Task: estimate the RPBE on rescaled r2SCAN geometries result for O trapped at a vacancy of Al in CuAl2 [I4/mcm] (O next to 3 Al) (remark: not checked against measurements).
Answer: vacancy trapping energy of interstitial oxygen neglecting zero-point energy (positive when trapping is favorable) 0.37 eV and O–vacancy binding energy (relative to interstitial O, positive for attraction, with r2SCAN ZPE correction) 0.37 eV

Task: estimate the transition-state theory on RPBE//r2SCAN+rVV10 result for the reaction PH3(g) → PH2* + H* (dissociative adsorption) at the two atoms of one dimer (bare Si and bare Si) on otherwise Cl-covered Si(001)-2×1 (2.36 nm² cell) (remark: r2SCAN+rVV10 missed its lab check on barriers).
Answer: log₁₀ of the first-order rate constant for reaction from the adsorbed state, in s⁻¹, at 1000 °C 10.4

Task: estimate the ωB97M-V//ωB97X-D3(BJ) result for F atom elimination from InFCl2 upon gas-phase electron capture to leave the InCl2⁻ anion (remark: not checked against measurements).
Answer: 0 K thermochemical threshold energy 1.18 eV

Q: What does ωB97X-D3(BJ) give for the gas-phase reaction Ru(C2H5)Cp(CO) + Si(OH)(OSiH3)3 → RuH(OSi(OSiH3)3)(C2H5)Cp(CO) (second reactant: a molecular model of a lone silanol; surface modeled: silica) (remark: a species has a lower, rearranged form)?
A: The H···O distance for the cleaved bond in the product is 2.26 Å and the Mayer bond order (MBO) of the cleaved H–O bond in the product is 0.00.

Task: estimate the optB88-vdW//rev-vdW-DF2 result for SiHI* -> SiH* + I* on δ-Ni2Si(100) with Ni termination, in the b < a < c setting (remark: not checked against measurements).
Answer: ΔE_rxn (species adsorbed separately) -0.40 eV

Task: estimate the LDA result for a 5-layer stack of WSe2 in AbA BcB CbC AcA CaC stacking (sites lettered from the bottom, anions in capitals) (remark: not checked against measurements).
Answer: out-of-plane distance between the interfacial atomic planes of layers 1 and 2 from the bottom 3.081 Å, out-of-plane distance between the interfacial atomic planes of layers 2 and 3 from the bottom 3.071 Å, out-of-plane distance between the interfacial atomic planes of layers 3 and 4 from the bottom 3.091 Å and out-of-plane distance between the interfacial atomic planes of layers 4 and 5 from the bottom 3.066 Å

Q: What does PBE0-D3(BJ) give for gaseous InCl2(NC4H8) (NC4H8: pyrrolidino)?
A: The dipole moment of the molecule, μ is 3.27 D, the highest occupied molecular orbital (HOMO) energy is -6.68 eV, the theoretical E_LUMO − E_HOMO is 4.70 eV, the ZPE correction to the electronic energy is 317.5 kJ/mol, the standard molar entropy at 298 K is 436 J/(mol K) and the wavenumber of the strongest IR-active mode in the harmonic approximation is 2972 cm-1.

Q: What does HSE06 on r2SCAN geometries give for an In atom (bonded to 6 O at 2.08 to 2.36 Å) in amorphous 3:1:2 indium-gallium-zinc oxide (undefected host, quenched structure no. 7) (remark: such values missed their lab check, which had only other elements; a learned potential made the glass; the sign means little, as η is near 1)?
A: The C_Q (e²qQ/h) of ¹¹⁵In is -295 MHz.

Q: What does r2SCAN on HSE06 geometries give for Au_Hf in monoclinic HfO2 [P2_1/c, No. 14] (charge -2, spin 1/2, about C1 symmetry, nucleus: O with 4 Hf at 2.10 to 2.29 Å, 4.47 Å from the atom with the most spin) (remark: in a test radical the isotropic part was over 25% off the all-electron value)?
A: The a_iso(¹⁷O) is -6.63 MHz and the uniaxial hyperfine constant b of the oxygen-17 nucleus (A∥ = a + 2b) is -1.99 MHz.

Task: estimate the PBEsol + transition-state theory with r2SCAN vibrations result for Ni_i in trigonal Ni2Al3 [P-3m1, No. 164] (remark: the same calculation in r2SCAN missed its lab check on diffusion in compounds).
Answer: base-10 logarithm of the point-defect diffusivity (cm²/s) at 300 °C for migration within the basal plane -22.7

Q: What does ωB97M-V//ωB97X-D3(BJ) give for Cl⁺ elimination from GeCl3Br⁺ in vacuum to yield GeCl2Br (remark: not checked against measurements)?
A: The E_diss at 0 K is 5.89 eV.

Task: estimate the r2SCAN result for Mo substituting for Si at the coincidence interface of tetragonal MoSi2(110) with TiN(001) (one antisite atom per 1.06 nm², matched at 6:12 surface cells, rotated by 1.7°, TiN strained by 2.7% and -3.8%) (remark: not checked against measurements; an idealized interface, with no sites tried inside the TiN).
Answer: free-surface segregation energy from a substitutional site in bulk MoSi2 (negative if bound) (antisite atom on the TiN fracture surface) 1.59 eV

Task: estimate the PBEsol result for wurtzite GaN with Sc on 16.7% of the cation sites, with the dopants filling whole columns along c (stress-free, Ga40Sc8N48 cell) (remark: not checked against measurements).
Answer: kt^2 4.0 %

Task: estimate the PBE0-D3(BJ)/SMD//B3LYP-D4 result for HF-induced Si–Si bond scission in the silicon model cluster Si(OH)3–SiH3 in the aqueous phase (no further explicit waters, etchant at 1 mol/L, direct path with no adduct) (remark: this method missed its lab check).
Answer: overall free-energy barrier ΔG‡ (25 °C, largest climb from the reactants or any earlier minimum) 159.6 kJ/mol and log10 of the per-bond transition state theory rate in s⁻¹ at 25 °C in 1 M etchant -15.2

Task: estimate the r2SCAN+rVV10 result for the reaction Si-N + H2S → Si-SH + H-N of one molecule with one Si-N bond in vitreous Si3N4 (at one 1.65 Å bond picked for a low transition state and for a low product, with the attacked Si bonded to 4 N, and the leaving N to 3 Si at angles of 118° and 132° to the bond, before the molecule comes) (remark: a learned potential made the glass).
Answer: net charge on the attacked Si by Bader partitioning 3.07 e and net Bader charge on the departing N -2.32 e

Task: estimate the r2SCAN result for an O atom (bonded to 1 Ga and 3 Zn; 3.09 Å from the defect) at an O vacancy holding one H (charge +1; as H on metal; the missing O was bonded to 1 Ga and 2 Zn; nearest metals Ga at 1.7 Å, Zn at 2.2 Å, Zn at 2.3 Å, Ga at 3.2 Å and Ga at 3.4 Å) in amorphous-phase InGaZnO4 (remark: not checked against measurements; a learned potential made the glass; without the cell's charged background, about 0.2 eV higher per unit of positive charge; with the core hole its sign may differ).
Answer: initial-state O 1s core-level binding energy shift relative to the O average in the defect-free film 0.45 eV and initial-state chemical shift of the O 1s XPS binding energy from the same atom's defect-free value 0.11 eV

Q: What does r2SCAN+rVV10//rev-vdW-DF2 give for the reaction Ni(CH2CHCH2)2* → Ni(CH2CHCH2)(CH2CHCH)* + H* on Ni(111) (remark: this method puts whole depositions too far uphill)?
A: The ΔE_rxn (species adsorbed separately) is -0.52 eV.

Task: estimate the PBEsol result for w-GaN:Gd with Gd at 50% of cation sites (fully relaxed, single Ga24Gd24N48 SQS, single domain) (remark: the same calculation in r2SCAN+rVV10 missed its lab check).
Answer: d33,f (clamped film, along c) 13.75 pm/V

Q: What does r2SCAN on HSE06 geometries give for W on Ti's site in rutile TiO2 [P42/mnm] (charge +1, spin 1/2, about D2h symmetry, nucleus: Ti with 6 O at 1.93 to 1.99 Å, 2.98 Å from the atom with the most spin, mean of 2 alike)?
A: The ∫(ρ↑ − ρ↓) dV over the atom's Voronoi cell is 0.058 electrons.

Task: estimate the PBEsol ΔSCF on r2SCAN+rVV10 geometries result for an N atom (in C5H15N2Si; bonded to 2 C and Si; accepting an H bond from O) of the adsorbed product of the step O-H* + SiMe2(NMe2)2 → O-SiMe(NMe2)2* + CH4 on am-SiO2 with a surface OH concentration of 4.1 per nm² (coverage 0.69 × 10¹⁴ cm⁻²) (remark: its lab check passed, but had no case like this; one small patch, and a learned potential made the glass; the surface is metastable, as it has a lower form; the product may have lower forms).
Answer: N 1s XPS peak position on a binding-energy scale zeroed at the adsorbate-free surface's vacuum level and calibrated with one measured line 404.55 eV

Task: estimate the HSE06 on r2SCAN+rVV10 geometries result for rock salt AlN with Ga on 16.7% of the cation sites (stress-free, one quasi-random Al40Ga8N48 cell) (remark: not checked against measurements).
Answer: E_VBM − E_VBM(wurtzite), aligned at the anions 0.71 eV and conduction band edge position relative to the wurtzite conduction band edge, aligned at the anions 0.47 eV

Q: What does rev-vdW-DF2 give for an ordered monolayer of the sulfonic acid C4H10O3S (R-SO3H → RSO3* + ½ H2, R = butyl) on bare Mo(110) (3.58 molecules per nm², 1 per cell) (remark: this kind of calculation missed its lab check; such changes were mostly too negative)?
A: The WF shift vs. uncoated substrate is -2.65 eV.

Task: estimate the PBEsol on r2SCAN+rVV10 geometries result for t-PbTiO3(001) (space group P4mm) between Co-terminated CoAl(001) electrodes in short circuit (abrupt interfaces, CsCl-type CoAl strained to match a single-domain, TiO2-terminated film of 17 cation planes) (remark: the same calculation in HSE06 missed its lab check; carriers spilled into the film in r2SCAN+rVV10, so barriers and fields reflect a pinned band edge, not the interface).
Answer: electron barrier Φe at the interface with negative bound polarization charge 0.70 eV, Schottky barrier for electrons ΦBn (P toward the contact) -0.30 eV, p-type Schottky barrier with polarisation pointing away from the interface 0.96 eV and hole barrier height for polarization directed toward the interface 1.96 eV

Q: What does HISS give for an O vacancy with added 2 H near the interface of amorphous Al2O3 on bixbyite In2O3(001) (0.1 Å into the amorphous Al2O3 from interface 1) (remark: one site in one model; includes a wider rearrangement of the stack; not checked against measurements)?
A: The −ΔE for the capture of 2 free H atoms, with q = +1 before and after capture is 2.05 eV and the −ΔE for the capture of 2 free H atoms, with q = 0 before and after capture is 3.43 eV.